Relaxed structures from a DFT study of the reaction Si-O + HCl → Si-Cl + H-O of one molecule with one Si-O bond in amorphous MgSiO3

They can include metastable forms, forms that only their symmetry keeps from distorting, and reference structures, such as a clean host or a free molecule. Many lattices were held, and may come from another functional. Learned potentials proposed many of the starting structures, and made any amorphous part.

A cell of the film after the reaction (1 Cl, 1 H, 22 Mg, 66 O and 22 Si atoms), relaxed in r2SCAN+rVV10:
112
Lattice="10.9693 -0.3859 0.3161 -0.3975 10.651 0.1756 0.3223 0.1796 11.1944" pbc="T T T"
O 1.349 4.502 0.204
O 1.718 9.983 0.586
Mg 5.062 6.904 0.707
O 9.339 5.892 0.764
Mg 0.481 8.52 0.844
O 0.929 1.929 0.894
O 9.211 0.851 0.979
O 1.397 6.859 0.981
O 7.998 3.593 1.242
O 3.956 8.52 1.239
Si 1.546 3.441 1.389
O 6.756 8.697 1.451
Mg 4.453 1.881 1.561
O 6.322 1.346 1.863
O 3.062 3.33 1.935
Mg 8.553 9.76 2.074
Mg 1.614 0.215 2.195
Mg 10.513 5.311 2.391
O 10.308 9.055 2.375
O 0.61 4.071 2.562
O 4.596 6.275 2.613
O 3.486 0.639 2.804
Si 7.746 3.729 2.888
Mg 3.077 7.817 2.924
O 6.268 4.34 3.119
O 1.461 8.989 3.145
Si 6.868 0.927 3.294
Mg 6.127 8.627 3.289
O 8.853 4.67 3.524
O 0.386 1.259 3.607
Mg 3.268 4.726 3.578
O 10.284 6.775 3.626
Si -0.071 8.628 3.557
O 7.328 10.222 3.559
O 7.817 2.264 3.7
Si 5.69 5.774 3.727
O 6.847 6.891 3.926
O 4.353 9.043 3.928
Si 4.275 -0.085 4.015
O 2.293 6.362 4.133
Mg 0.744 3.075 4.186
O 5.632 0.809 4.337
Mg 8.632 6.391 4.577
O 2.584 3.284 4.776
O 9.85 9.179 4.754
O 4.852 5.376 5.033
Si 10.634 0.013 5.057
O 0.601 8.055 5.347
Si 1.586 6.79 5.495
Mg 8.498 2.163 5.552
O 3.021 10.571 5.574
O 10.199 3.056 5.674
O 9.273 0.45 5.805
O 0.767 0.102 5.914
O 0.629 5.503 6.053
Si 3.213 3.09 6.244
O 4.791 2.707 6.298
O 8.597 7.554 6.269
Si 2.283 0.242 6.453
Si 10.275 4.253 6.704
O 8.877 5.107 6.724
Mg 8.323 9.412 6.782
O 2.419 1.795 6.949
O 2.475 6.993 6.853
O 7.309 2.287 6.984
Mg 4.623 5.657 6.956
O 3.037 4.416 7.116
Mg 0.103 8.807 7.086
Si 5.902 2.887 7.479
Si 8.785 6.575 7.53
O 1.826 9.73 7.782
Mg 1.63 5.403 7.903
O 4.997 7.378 7.986
O 6.801 9.455 7.986
O 5.784 4.368 8.132
O 10.596 3.734 8.235
O 10.211 6.754 8.286
Mg 3.197 8.181 8.256
O 9.675 9.504 8.385
Mg 7.385 0.782 8.55
H 3.014 1.501 8.472
O 7.525 6.857 8.503
O 5.615 1.702 8.633
Si 6.344 8.012 8.607
O 3.338 0.966 9.223
O 8.528 2.171 9.467
Si 9.657 3.279 9.527
O 1.647 6.412 9.559
Cl 3.302 3.461 9.73
Mg 1.708 10.196 9.76
Si 4.658 1.761 9.991
O 9.008 4.708 10.004
O 3.373 9.046 9.961
Si 9.999 9.504 9.95
O 0.188 8.806 10.063
Mg 5.438 4.677 10.195
Mg 10.651 6.474 10.195
O 11.206 0.233 10.294
O 6.233 8.222 10.256
O 7.215 0.132 10.429
O 10.769 2.819 10.603
O 5.644 2.785 10.927
O 4.009 6.05 10.905
O 8.755 9.103 10.874
Si 2.39 6.105 11.013
Si 7.136 9.313 11.104
O 4.674 0.585 11.189
O 6.872 5.694 11.313
Si 10.89 1.433 11.427
Mg 7.604 1.847 11.372
Si 3.587 9.712 11.42
Si 8.382 5.174 11.481

A cell of the film after the reaction (1 Cl, 1 H, 22 Mg, 66 O and 22 Si atoms), relaxed in r2SCAN+rVV10:
112
Lattice="10.9693 -0.3859 0.3161 -0.3975 10.651 0.1756 0.3223 0.1796 11.1944" pbc="T T T"
Mg 7.571 1.498 0.258
O 9.329 5.737 0.542
O 1.747 10.15 0.532
O 1.195 6.692 0.733
Mg 5.108 6.981 0.687
Mg 0.716 8.566 0.724
O 0.973 1.972 0.874
O 9.325 0.797 1.053
O 7.91 3.499 1.084
O 3.811 8.511 1.122
Si 1.617 3.477 1.294
O 6.687 8.433 1.386
Mg 4.437 1.995 1.558
O 6.298 1.425 1.763
O 10.09 8.478 2.024
Mg 8.576 9.62 2.014
O 3.03 3.358 2.068
Mg 1.744 0.327 2.17
Mg 10.411 5.371 2.261
O 0.604 4.177 2.352
O 4.652 6.441 2.548
Si 7.673 3.696 2.738
O 3.549 0.672 2.781
O 6.188 4.351 2.912
Mg 3.083 7.867 2.909
O 1.32 8.944 2.883
Si 6.863 0.928 3.177
Si -0.225 8.529 3.22
O 8.8 4.674 3.257
Mg 6.097 8.534 3.253
O 7.247 10.179 3.343
O 0.486 1.316 3.504
O 7.83 2.242 3.571
Mg 3.183 4.738 3.619
Si 5.664 5.757 3.641
O 10.309 6.624 3.788
O 4.337 9.073 3.904
Si 4.306 -0.044 4.015
O 6.832 6.836 3.999
Mg 0.697 3.173 4.061
O 2.238 6.424 4.055
O 5.68 0.829 4.287
O 9.861 9.266 4.327
Mg 8.597 6.156 4.622
O 4.656 5.379 4.845
Si 10.647 0.01 4.856
O 2.485 3.413 4.911
O 3.392 -0.013 5.356
Mg 8.38 2.212 5.544
Si 1.59 6.832 5.463
O 0.674 8.107 5.458
O 9.283 0.49 5.561
O 10.132 3.162 5.566
Cl 7.012 4.23 5.726
O 0.304 10.683 5.939
O 0.769 5.455 6.089
Si 2.197 0.264 6.379
O 4.678 2.524 6.389
Si 3.128 3.047 6.357
O 8.872 7.915 6.412
O 9.178 5.427 6.618
Si 10.337 4.295 6.651
Mg 4.332 5.895 6.676
O 2.624 6.932 6.751
O 2.219 1.793 6.895
Mg 8.316 9.692 6.899
Mg -0.036 8.92 7.038
O 7.211 1.754 7.055
O 3.184 4.328 7.35
Si 5.871 2.553 7.467
Si 8.901 6.773 7.535
O 1.771 9.805 7.746
Mg 1.689 5.36 7.865
H 6.662 4.621 7.969
O 4.927 7.336 7.971
O 6.744 9.422 7.984
O 10.514 3.674 8.17
O 5.967 4.046 8.343
O 7.444 6.762 8.271
Mg 3.075 8.2 8.279
O 9.647 9.692 8.442
O 10.202 6.895 8.469
Si 6.308 7.954 8.523
Mg 7.264 0.617 8.719
O 5.483 1.585 8.772
O 1.769 6.469 9.415
O 2.959 1.742 9.547
O 8.58 1.965 9.476
Si 9.59 3.196 9.467
Mg 1.767 10.643 9.633
O 8.722 4.53 9.81
O 3.401 9.347 9.809
Si 4.44 1.802 10.046
O 0.314 8.949 10.021
Si 10.054 9.574 9.981
O 6.285 8.138 10.172
O 11.202 0.335 10.289
Mg 5.391 4.783 10.255
Mg 10.828 6.635 10.287
O 7.247 0.022 10.572
O 10.676 2.907 10.652
O 4.053 6.142 10.805
O 4.979 3.058 10.914
Si 2.443 6.039 10.863
O 8.82 9.067 10.899
O 2.061 4.47 11.099
Si 7.188 9.166 11.09
O 4.761 0.629 11.18
Si 8.327 5.08 11.315
O 6.844 5.692 11.254
Si 3.594 9.828 11.34
Si 10.935 1.499 11.431

A cell of the film with the gas or its products, at a minimum along the reaction's path (1 Cl, 1 H, 22 Mg, 66 O and 22 Si atoms), relaxed in r2SCAN+rVV10:
112
Lattice="10.9945 -0.0301 -0.0708 -0.03 10.5955 -0.1813 -0.0711 -0.1812 11.2351" pbc="T T T"
O 2.956 8.079 -0.093
O 3.957 10.52 0.033
O 0.648 0.765 0.073
Mg 2.542 1.38 0.089
Si 1.117 4.511 0.182
O 4.227 3.837 0.36
Mg 6.758 1.306 0.508
Si 9.433 3.434 0.647
O 8.28 4.558 0.876
Si 3.501 9.258 0.918
O 10.882 4.015 1.097
O 2.074 5.41 1.213
O 8.27 7.19 1.242
O 10.313 9.471 1.185
O 9.02 1.985 1.283
O 6.936 10.232 1.346
Mg 4.17 5.754 1.471
O 6.067 5.664 1.558
O 4.777 8.638 1.734
Si 4.384 3.038 1.825
Si 7.656 5.86 1.778
O 3.14 2.007 1.865
O 5.862 2.363 2.009
Mg 8.565 8.961 1.952
O 2.443 9.809 2.026
Si 5.946 9.575 2.41
Mg 0.605 10.223 2.48
O 0.528 7.062 2.727
Si 1.734 5.973 2.767
Si 9.477 1.515 2.873
O 4.156 4.236 2.854
O 0.094 1.517 2.966
Mg 3.448 0.606 3.187
O 3.146 6.734 3.173
O 8.866 0.099 3.329
O 7.828 5.418 3.381
Mg 5.895 4.74 3.46
O 6.823 8.762 3.475
O 5.301 0.155 3.572
Mg 6.846 1.628 3.748
O 8.68 2.637 3.687
O 1.409 4.758 3.717
Mg 1.195 2.855 3.815
O 9.164 7.919 3.805
Si 10.732 7.627 3.96
O 0.41 9.225 4.218
O 2.533 1.609 4.542
O 5.442 6.32 4.47
Mg 7.277 7.094 4.474
Si 3.966 6.922 4.685
O 6.329 3.302 4.811
Mg 8.372 9.617 4.792
Mg 8.408 4.087 4.893
O 4.083 8.46 5.165
Mg 5.556 9.858 5.237
O 0.038 6.719 5.312
O 7.343 0.641 5.605
O 0.407 3.393 5.618
Mg 1.282 5.204 5.687
O 10.945 0.832 5.792
O 3.113 6.077 5.797
Si 0.145 9.843 5.761
Si 3.202 1.657 5.995
O 7.041 8.525 5.968
O 3.992 3.106 6.179
Si 5.603 3.271 6.25
O 8.076 5.886 6.164
O 9.803 9.064 6.152
O 4.121 0.405 6.273
O 1.55 9.347 6.476
O 8.601 2.93 6.583
Mg 9.707 7.132 6.635
Si 0.425 2.205 6.7
Si 7.697 1.603 6.888
O 5.721 4.767 6.879
Mg 3.486 9.242 6.903
O 2.028 1.87 7.126
O 6.211 2.21 7.291
Mg 3.774 5.207 7.428
Si 7.021 5.624 7.396
H 1.406 9.601 7.432
Si 6.593 8.468 7.521
O 5.309 9.387 7.743
O 1.842 4.738 7.809
O 10.47 5.815 7.878
O 6.216 6.927 7.908
Mg 9.471 4.006 8.074
O 8.288 0.821 8.179
O -0.058 2.754 8.15
Cl 0.147 -0.022 8.543
O 7.867 8.84 8.466
O 7.788 4.9 8.596
Si 0.906 5.749 8.686
Mg 2.374 3.026 8.759
O 1.854 7.066 8.76
O 2.895 9.375 8.881
O 4.142 4.152 9.045
Si 7.959 10.307 9.182
Mg 4.633 10.425 9.397
O 3.763 1.733 9.738
Mg 10.783 1.789 9.835
Si 2.039 8.337 9.77
O 6.609 0.084 10.079
Si 4.657 3.067 10.118
O 0.596 5.324 10.23
O 9.19 10.26 10.248
O 9.303 3.084 10.261
Mg 7.476 4.114 10.269
O 0.541 8.657 10.318
O 6.204 2.74 10.39
O 1.537 2.999 10.626
Si 10.625 9.799 10.95

A cell of the film after the reaction (1 Cl, 1 H, 22 Mg, 66 O and 22 Si atoms), relaxed in r2SCAN+rVV10:
112
Lattice="10.9945 -0.0301 -0.0708 -0.03 10.5955 -0.1813 -0.0711 -0.1812 11.2351" pbc="T T T"
O 2.938 8.047 -0.01
Mg 2.505 1.435 0.083
O 3.92 10.528 0.123
Si 1.14 4.514 0.198
O 4.278 3.862 0.37
Mg 6.794 1.341 0.547
Si 9.453 3.403 0.597
O 8.314 4.551 0.861
Si 3.458 9.254 0.985
O 10.893 3.966 1.075
O 2.055 5.455 1.237
O 8.296 7.187 1.248
O 10.282 9.572 1.18
O 8.993 1.968 1.257
O 6.905 10.227 1.35
Mg 4.174 5.784 1.483
O 6.087 5.67 1.553
Si 4.384 3.066 1.831
Si 7.681 5.849 1.777
O 4.74 8.637 1.794
O 3.12 2.056 1.868
O 5.851 2.368 2.041
Mg 8.543 8.963 1.969
O 2.392 9.815 2.087
Si 5.923 9.584 2.432
Mg 0.554 10.206 2.583
Si 1.707 6.004 2.786
O 0.503 7.1 2.763
O 0.078 1.522 2.946
Si 9.46 1.516 2.857
O 4.16 4.267 2.862
Mg 3.442 0.651 3.161
O 3.119 6.755 3.218
O 8.832 0.109 3.325
O 7.832 5.409 3.383
Mg 5.905 4.741 3.47
O 6.801 8.77 3.492
O 5.283 0.164 3.598
O 8.674 2.643 3.676
O 1.378 4.774 3.719
Mg 6.846 1.625 3.77
Mg 1.19 2.865 3.791
O 9.109 7.895 3.824
Si 10.682 7.645 4
O 0.277 9.246 4.269
O 2.535 1.626 4.542
O 5.432 6.323 4.487
Mg 7.268 7.096 4.482
Si 3.951 6.899 4.723
O 6.343 3.3 4.831
Mg 8.389 9.613 4.809
Mg 8.422 4.089 4.896
O 4.028 8.438 5.239
O 0.016 6.713 5.331
H 2.092 8.931 5.318
Mg 5.518 9.838 5.253
O 7.374 0.638 5.636
O 0.386 3.398 5.614
Mg 1.255 5.2 5.695
O 10.914 0.824 5.799
O 3.096 6.033 5.814
Si 3.204 1.665 5.996
O 7.001 8.531 5.974
Si 0.145 9.839 5.952
O 4.011 3.103 6.191
O 8.061 5.894 6.175
O 9.772 9.011 6.198
O 1.715 9.271 6.153
O 4.116 0.411 6.294
Si 5.62 3.265 6.272
O 8.614 2.949 6.599
Si 0.419 2.197 6.674
Mg 9.692 7.097 6.665
Si 7.725 1.617 6.896
O 5.724 4.762 6.897
O 2.023 1.893 7.114
Mg 3.465 9.32 7.068
O 6.238 2.205 7.315
Mg 3.752 5.137 7.43
Si 7.016 5.626 7.412
Si 6.573 8.466 7.528
O 1.816 4.702 7.846
O 5.33 9.426 7.794
O 10.468 5.788 7.894
O 6.206 6.929 7.926
O 10.891 2.603 8.077
Mg 9.483 3.99 8.134
O 8.367 0.848 8.206
Cl 0.394 10.296 8.15
O 7.866 8.834 8.458
O 7.789 4.91 8.613
Si 0.897 5.729 8.721
Mg 2.338 2.984 8.807
O 1.848 7.044 8.805
O 4.153 4.11 9.037
O 2.992 9.316 9.002
Si 7.956 10.289 9.165
Mg 4.656 10.406 9.508
Mg 10.358 1.44 9.556
O 3.789 1.696 9.768
Si 2.061 8.302 9.824
O 6.655 0.081 10.121
Si 4.662 3.048 10.13
O 9.295 10.307 10.107
O 9.264 3.038 10.215
Mg 7.446 4.128 10.285
O 0.544 5.311 10.255
O 6.215 2.718 10.4
O 0.566 8.652 10.378
O 1.707 3.079 10.685
Si 10.668 9.821 10.951
O 0.555 0.636 11.105

A cell of the film after the reaction (1 Cl, 1 H, 22 Mg, 66 O and 22 Si atoms), relaxed in r2SCAN+rVV10:
112
Lattice="10.9945 -0.0301 -0.0708 -0.03 10.5955 -0.1813 -0.0711 -0.1812 11.2351" pbc="T T T"
O 0.791 0.821 -0.002
Cl 3.115 7.613 0.04
Mg 2.624 1.417 0.125
O 3.989 10.512 0.125
Si 1.094 4.61 0.24
O 4.213 3.934 0.489
Mg 6.846 1.457 0.625
Si 9.398 3.502 0.723
O 8.259 4.622 1.007
O 10.405 9.47 0.999
O 10.841 4.094 1.125
Si 3.566 9.337 1.108
O 9.042 2.025 1.349
O 8.252 7.252 1.343
O 2.028 5.369 1.374
Mg 4.139 5.794 1.576
O 7.058 10.406 1.551
O 6.053 5.739 1.668
O 3.179 2.022 1.95
Si 4.384 3.099 1.932
Si 7.639 5.929 1.907
O 4.86 8.79 1.926
Mg 8.681 9 1.995
O 5.879 2.464 2.092
O 2.399 9.824 2.119
Si 6.028 9.729 2.571
Mg 0.472 10.163 2.634
Si 9.541 1.526 2.939
Si 1.715 5.951 2.911
O 0.497 7.037 2.894
O 0.162 1.594 2.984
O 4.143 4.275 2.983
Mg 3.399 0.63 3.301
O 3.116 6.76 3.266
O 9.248 -0.01 3.379
O 7.822 5.478 3.494
Mg 5.862 4.859 3.579
O 5.286 0.284 3.673
O 6.861 8.91 3.669
Mg 6.742 1.777 3.826
O 8.648 2.57 3.767
O 1.395 4.738 3.866
O 9.186 7.951 3.925
Mg 1.243 2.841 3.957
Si 10.72 7.554 4.164
O 5.434 6.456 4.545
O 0.495 9.106 4.5
O 2.481 1.519 4.707
Mg 7.294 7.165 4.655
Si 3.926 6.976 4.782
O 6.299 3.426 4.902
Mg 8.44 9.646 4.917
Mg 8.398 4.125 4.962
O 4.014 8.526 5.256
Mg 5.578 9.868 5.282
O -0.043 6.574 5.465
O 7.315 0.683 5.563
O 0.467 3.275 5.78
Mg 1.314 5.137 5.839
O 3.096 6.068 5.842
Si 3.212 1.637 6.132
O 7.006 8.624 6.143
Si 0.176 9.668 6.059
O -0.009 0.683 6.168
O 3.933 3.111 6.209
Si 5.514 3.397 6.323
O 8.014 5.941 6.26
O 4.185 0.423 6.392
O 9.784 8.958 6.4
O 8.574 2.926 6.562
Si 7.62 1.65 6.841
Si 0.466 2.086 6.85
O 5.601 4.891 6.95
Mg 9.833 7 6.955
O 1.416 9.277 7.02
Mg 3.517 9.325 7.018
O 2.07 1.831 7.319
O 6.171 2.292 7.301
Si 6.97 5.643 7.482
Mg 3.697 5.634 7.7
Si 6.615 8.52 7.708
O 1.799 4.845 7.97
O 10.206 5.323 7.999
O 5.309 9.393 8.004
O 8.236 0.85 8.104
O 6.272 6.971 8.097
O 10.824 2.393 8.212
O 0.716 7.262 8.229
Mg 9.271 3.673 8.251
O 3.131 7.507 8.317
O 7.644 4.788 8.643
Si 1.64 8.66 8.637
Si 0.631 5.72 8.714
O 7.893 8.918 8.652
Mg 2.459 3.144 8.849
H 3.835 7.886 8.87
O 2.787 9.809 8.933
O 4.161 4.295 9.172
Si 8.045 -0.147 9.385
Mg 4.651 -0.042 9.67
O 0.528 8.941 9.849
O 3.829 1.857 9.873
Mg 10.737 1.822 10.023
O 9.489 0.001 10.18
O 6.736 0.234 10.215
Si 4.686 3.211 10.245
O 9.24 3.15 10.34
O 0.668 5.54 10.343
Mg 7.413 4.33 10.424
O 6.227 2.884 10.535
O 1.508 3.117 10.655
Si 10.765 9.882 10.809

A cell of the film after the reaction (1 Cl, 1 H, 22 Mg, 66 O and 22 Si atoms), relaxed in r2SCAN+rVV10:
112
Lattice="10.9693 -0.3859 0.3161 -0.3975 10.651 0.1756 0.3223 0.1796 11.1944" pbc="T T T"
Mg 7.566 1.507 0.547
Mg 0.851 8.647 0.543
O 1.931 10.252 0.49
O 1.055 6.715 0.687
Mg 5.115 6.957 0.737
O 0.973 2 0.765
O 9.353 0.809 1.131
O 3.9 8.529 1.151
Si 1.56 3.503 1.272
O 7.864 3.479 1.314
O 6.974 8.757 1.47
Mg 4.483 2.153 1.726
O 10.238 8.694 1.828
O 6.285 1.391 1.969
Mg 1.821 0.374 2.092
O 2.975 3.452 2.068
Mg 10.36 5.355 2.155
O 0.479 4.137 2.298
Mg 8.669 9.741 2.31
O 4.826 6.579 2.691
O 3.576 0.768 2.812
O 1.426 9.005 2.818
Mg 3.165 7.925 2.94
Si 7.707 3.753 2.97
Si -0.133 8.603 2.993
O 6.222 4.394 3.211
Mg 6.14 8.59 3.272
Si 6.901 1.005 3.411
O 0.547 1.299 3.406
O 8.814 4.787 3.414
O 10.351 6.724 3.54
O 7.266 10.248 3.62
O 7.854 2.313 3.783
Mg 3.231 4.706 3.762
Si 5.716 5.85 3.862
O 4.384 9.174 3.903
Si 4.318 0.034 4.045
Mg 0.575 3.165 4.026
O 2.341 6.438 4.033
O 9.87 9.262 4.144
O 6.896 6.92 4.191
O 5.635 0.945 4.433
Mg 8.755 6.461 4.623
Si 10.769 -0.055 4.759
O 2.371 3.352 4.884
O 4.728 5.408 5.065
O 3.47 0.042 5.416
Si 1.634 6.841 5.419
O 0.661 8.063 5.361
O 9.507 0.433 5.549
O 10.108 3.159 5.661
O 0.453 10.506 5.745
O 0.696 5.522 5.936
H 6.394 0.653 6.071
Mg 8.625 1.979 6.146
Si 2.207 0.207 6.365
Si 2.843 3.024 6.403
O 8.82 7.955 6.372
O 4.426 2.571 6.542
Cl 7.013 3.752 6.471
O 9.042 5.496 6.462
O 7.199 0.746 6.604
Si 10.269 4.425 6.587
O 2.598 6.921 6.757
Mg 8.162 9.756 6.814
O 1.994 1.718 6.897
Mg -0.062 8.896 6.923
Mg 4.277 5.764 7.01
O 2.744 4.295 7.349
Si 8.827 6.808 7.503
Si 5.448 3.1 7.66
O 1.805 9.766 7.728
Mg 1.414 5.492 7.848
O 10.46 4.06 8.21
O 4.901 7.341 8.165
O 6.822 9.312 8.174
O 8.859 1.945 8.297
Mg 3.031 8.144 8.308
O 9.755 9.719 8.322
O 5.137 4.472 8.408
O 7.469 6.746 8.382
O 10.195 6.843 8.37
Mg 7.314 0.603 8.576
Si 6.307 7.901 8.705
O 5.814 1.933 8.778
Si 9.51 3.086 9.189
O 3.264 1.68 9.412
O 1.784 6.525 9.402
Mg 1.877 10.675 9.575
O 3.396 9.252 9.826
O 8.323 3.946 9.941
O 0.418 8.929 9.895
Si 10.128 9.521 9.856
O 0.269 0.636 9.993
Si 4.686 1.787 10.06
Mg 5.242 4.798 10.324
Mg 10.763 6.676 10.258
O 10.471 2.687 10.447
O 6.313 8.2 10.371
O 7.661 0.172 10.476
O 8.899 8.832 10.652
Si 2.366 6.064 10.869
O 5.093 0.484 10.979
O 3.97 6.15 10.989
O 5.067 3.004 11.06
O 1.957 4.492 11.066
Si 7.39 9.262 11.089
Si 8.213 4.871 11.322
O 6.782 5.605 11.314
Si 3.736 9.809 11.294
Si 10.909 1.437 11.39
O 9.597 5.694 11.539

A cell of the film after the reaction (1 Cl, 1 H, 22 Mg, 66 O and 22 Si atoms), relaxed in r2SCAN+rVV10:
112
Lattice="10.9945 -0.0301 -0.0708 -0.03 10.5955 -0.1813 -0.0711 -0.1812 11.2351" pbc="T T T"
O 2.824 8.271 0.03
Mg 2.712 1.62 0.139
O 4.108 3.349 0.244
Si 1.127 4.526 0.212
O 4.07 0.103 0.342
Mg 6.892 1.471 0.513
Si 9.366 3.524 0.547
O 6.2 6.107 0.594
O 8.233 4.652 0.754
O 10.437 9.541 0.921
Si 3.472 9.428 0.985
O 10.838 4.021 1.058
O 8.579 7.28 1.099
O 8.946 2.063 1.243
O 2.111 5.287 1.274
Si 7.628 6.08 1.433
O 6.98 10.43 1.424
Si 4.443 3.198 1.823
O 4.796 8.703 1.75
Mg 8.691 9.011 1.878
Mg 4.853 6.561 2.019
O 5.843 2.402 2.059
O 2.441 9.967 2.123
O 3.097 2.295 2.188
Si 6.008 9.668 2.433
O 4.506 4.641 2.515
Mg 0.46 10.235 2.534
O 0.525 6.832 2.726
Si 9.493 1.52 2.789
O 0.113 1.649 2.813
Si 1.872 5.893 2.785
O 7.279 5.779 2.97
O 9.257 -0.029 3.24
Mg 3.458 0.717 3.338
O 3.096 6.892 3.292
O 6.984 8.767 3.316
Mg 1.49 2.84 3.402
O 5.293 0.125 3.658
O 8.596 2.461 3.729
Si 10.274 6.629 3.698
Mg 6.718 1.708 3.78
O 1.773 4.683 3.823
Mg 5.918 4.735 3.795
O 9.252 7.841 3.826
O 9.768 5.165 3.86
O 5.37 6.552 4.339
Mg 7.316 7.154 4.447
O 0.758 9.649 4.415
H 1.565 9.108 4.47
O 2.46 1.716 4.661
O 5.91 3.144 4.845
Si 3.907 7.041 4.816
Mg 8.451 9.646 4.754
Mg 9.404 3.708 4.981
O 3.917 8.57 5.318
Mg 5.488 9.996 5.427
O 7.329 0.702 5.534
Cl 0.493 6.898 5.61
O 0.298 3.402 5.701
Mg 1.732 4.814 5.797
O 3.297 6.056 5.948
O 6.96 8.618 5.895
Si 0.17 9.907 6.009
O 10.71 0.855 6.054
Si 3.083 1.715 6.121
O 9.77 9.113 6.185
O 4.042 0.495 6.328
O 8.037 6.198 6.318
Si 5.455 3.29 6.373
O 3.826 3.162 6.461
O 8.565 3.004 6.63
Si 7.663 1.661 6.827
Si 0.32 2.218 6.795
O 5.727 4.824 6.829
Mg 3.277 9.443 7.037
O 1.373 9.583 6.955
Mg 9.519 7.383 7.091
O 1.894 1.86 7.239
O 6.187 2.228 7.333
Si 6.964 5.723 7.423
Si 6.558 8.52 7.463
O 5.403 9.591 7.692
Mg 3.809 5.62 7.805
O 1.839 4.721 7.876
O 6.019 7.013 7.883
O 8.293 0.779 8.024
O 10.447 5.921 8.08
O 10.801 2.633 8.167
Mg 9.317 3.977 8.376
O 7.921 8.789 8.384
O 7.646 5.039 8.702
Mg 2.484 3.068 8.756
Si 0.932 5.776 8.754
O 2.136 6.943 8.832
O 3.169 9.322 9.006
O 4.297 4.241 9.136
Si 8.082 10.316 9.055
O 3.894 1.693 9.465
Mg 4.81 -0.149 9.628
Si 2.161 8.334 9.732
Mg 10.803 1.78 9.883
O 0.569 8.665 9.886
O 9.581 -0.187 9.99
Si 4.759 2.968 10.025
O 6.833 0.068 10.133
O 9.362 3.068 10.21
O 0.668 5.409 10.311
O 6.311 2.819 10.388
Mg 6.839 4.701 10.427
O 1.546 3.032 10.602
Si 10.833 9.797 10.699
O 0.877 0.511 10.973

A cell of the film after the reaction (1 Cl, 1 H, 22 Mg, 66 O and 22 Si atoms), relaxed in r2SCAN+rVV10:
112
Lattice="10.9945 -0.0301 -0.0708 -0.03 10.5955 -0.1813 -0.0711 -0.1812 11.2351" pbc="T T T"
Mg 2.625 1.482 0.049
Si 0.993 4.441 0.05
O 2.89 8.193 -0.022
O 4.074 0.066 0.283
O 4.177 3.798 0.373
Mg 6.832 1.424 0.568
Si 9.366 3.414 0.621
O 8.234 4.564 0.865
Si 3.493 9.393 0.929
O 10.834 3.939 1.042
O 1.967 5.328 1.012
O 10.316 9.556 0.97
Mg 4.117 5.677 1.231
O 8.27 7.207 1.199
O 8.959 1.962 1.26
O 6.963 10.383 1.444
O 6.001 5.755 1.515
Si 7.598 5.9 1.735
O 4.758 8.821 1.802
O 3.046 2.081 1.942
Si 4.331 3.072 1.872
Mg 8.582 8.978 1.923
O 5.788 2.38 2.031
O 2.372 9.914 1.995
Si 1.629 5.952 2.526
O 3.083 6.734 2.546
Si 5.977 9.686 2.494
Mg 0.477 10.23 2.518
O 0.492 7.108 2.655
O 4.105 4.314 2.834
Si 9.486 1.529 2.858
O 0.106 1.606 2.888
H 3.226 7.6 2.962
Mg 3.46 0.619 3.202
O 9.128 0.025 3.305
O 7.729 5.492 3.346
O 6.913 8.798 3.429
O 1.35 4.775 3.537
Mg 5.739 4.998 3.508
O 8.6 2.612 3.646
O 5.338 0.231 3.713
Mg 6.726 1.803 3.75
Mg 1.359 2.844 3.683
O 9.195 7.919 3.819
Si 10.764 7.626 3.958
O 0.444 9.194 4.276
Mg 7.333 7.194 4.498
O 2.571 1.568 4.596
Cl 3.432 8.651 4.579
O 5.464 6.523 4.665
O 6.249 3.489 4.82
Mg 8.326 4.17 4.784
Mg 8.478 9.682 4.796
O 0.065 6.665 5.263
O 7.404 0.772 5.543
Mg 1.269 5.12 5.548
Si 4.146 6.854 5.496
Mg 5.716 10.191 5.527
O 0.504 3.308 5.553
O 3.103 5.668 5.63
O 10.913 0.733 5.912
Si 0.241 9.746 5.905
O 7.017 8.653 5.976
Si 3.21 1.622 6.063
O 8.073 5.955 6.107
O 9.815 9.047 6.215
O 3.995 3.051 6.263
Si 5.553 3.437 6.291
O 4.1 0.364 6.402
O 8.666 3.069 6.433
Mg 9.739 7.134 6.583
Si 0.453 2.14 6.65
Si 7.761 1.778 6.79
O 1.489 9.388 6.768
O 5.687 4.921 6.955
O 4.196 7.436 6.995
O 2.019 1.815 7.182
O 6.286 2.356 7.244
Mg 3.373 9.278 7.175
Si 7.081 5.694 7.394
Si 6.696 8.577 7.577
Mg 3.631 5.657 7.768
O 10.491 5.861 7.812
O 5.501 9.619 7.815
O 1.801 4.718 7.853
O 10.847 2.531 8.021
Mg 9.548 4.015 7.97
O 8.369 0.999 8.066
O 6.555 7.04 8.081
O 8.017 9.022 8.432
O 7.865 4.847 8.501
Mg 2.482 3.062 8.691
Si 0.878 5.757 8.689
O 1.999 6.952 8.896
O 4.156 4.301 9.136
O 3.035 9.436 9.069
Si 8.117 -0.095 9.255
Mg 4.809 -0.076 9.649
O 3.852 1.805 9.682
Mg 10.712 1.728 9.773
Si 2.091 8.359 9.758
O 9.566 -0.036 10.045
O 0.511 8.696 9.995
O 6.829 0.233 10.137
Si 4.693 3.147 10.124
O 9.266 3.058 10.242
Mg 7.535 4.163 10.194
O 0.372 5.277 10.163
O 6.23 2.845 10.428
O 1.508 2.989 10.492
Si 10.748 9.839 10.765
O 0.784 0.547 11.024
